hybrid DFT (HSE06) gives the point defect Ni(Al) in hexagonal Ti4AlC3 (P63/mmc) (16.7% Ni) an electronic density of states near the Fermi level (within about 0.4 eV) of 0.245 states/eV per atom.

DFT (PBEsol) gives rhombohedral FeGa (R-3m) an electronic density of states near the Fermi level (within about 0.4 eV) of 0.748 states/eV per atom, a spin polarization near EF of -30.55 % and a largest on-site spin moment of 2.068 μB.

DFT (r2SCAN) gives monoclinic Nb8V (C2/m) an electronic density of states near the Fermi level (within about 0.4 eV) of 1.385 states/eV per atom.

DFT (r2SCAN) predicts that the point defect Cu(V) in K2NiF4-type Sr2VO4 (1 in 5) has an electronic density of states near the Fermi level (within about 0.4 eV) of 0.193 states/eV per atom, a spin polarization near EF of 74.41 %, a net spin magnetisation per cell of 3 μB and a largest on-site spin moment of 0.658 μB.

hybrid DFT (HSE06) predicts that tetragonal Mg5PdIn2 (I4/mmm) has an electronic density of states near the Fermi level (within about 0.4 eV) of 0.357 states/eV per atom.

hybrid DFT (HSE06) gives the point defect Sn(Mg) (site 3 of 3) in monoclinic Mg5Ag6Al (C2/m) (1 in 10) an electronic density of states near the Fermi level (within about 0.4 eV) of 0.220 states/eV per atom.

MS-PBEl predicts that Pd2SeS3 (P21) has an electronic density of states near the Fermi level (within about 0.4 eV) of 0.170 states/eV per atom.

hybrid DFT (HSE06) gives the point defect Si(C) (site 2 of 3) in monoclinic Zr7C3N4 (Cm) (1 in 9) an electronic density of states near the Fermi level (within about 0.4 eV) of 0.202 states/eV per atom.

rev-vdW-DF2 gives tetragonal WRh6Sn (P4/mmm) an electronic density of states near the Fermi level (within about 0.4 eV) of 0.695 states/eV per atom.

DFT (r2SCAN) gives the point defect Cd(Si) in tetragonal Co2ZrSi2 (I4/mmm) (1 in 10) an electronic density of states near the Fermi level (within about 0.4 eV) of 0.520 states/eV per atom.

HSEsol gives the point defect Mg(Sn) in tetragonal La6SnBi (P4/mmm) (1 in 4) an electronic density of states near the Fermi level (within about 0.4 eV) of 1.027 states/eV per atom.

hybrid DFT (HSE06) predicts that cubic HfNi5 (F-43m) has an electronic density of states near the Fermi level (within about 0.4 eV) of 0.338 states/eV per atom, a spin polarization near EF of -21.30 % and a largest on-site spin moment of 0.975 μB.

r2SCAN+SOC gives Mg substituting for Sc in ScIr3B2 (P6/mmm) (11.1% Mg) (remark: doubtful: the cells may differ in a second way, such as a distortion that only some of them made, so their differences needn't come from the stated change) an electronic density of states near the Fermi level (within about 0.4 eV) of 0.310 states/eV per atom.

r2SCAN+rVV10 predicts that the neutral point defect V(Fe) in orthorhombic FePt (Pmma) (32-atom cell) has an electronic density of states near the Fermi level (within about 0.4 eV) of 0.707 states/eV per atom, a spin polarization near EF of -1.63 %, a net spin magnetisation per cell of 3.02 μB and a largest on-site spin moment of 3.360 μB.

vdW-DF2 gives tetragonal V2S (P4/nmm) an electronic density of states near the Fermi level (within about 0.4 eV) of 0.730 states/eV per atom.

r2SCAN+SOC predicts that the point defect Ir(Pt) in monoclinic PtPd3P (C2/m) (1 in 6) has an electronic density of states near the Fermi level (within about 0.4 eV) of 0.482 states/eV per atom.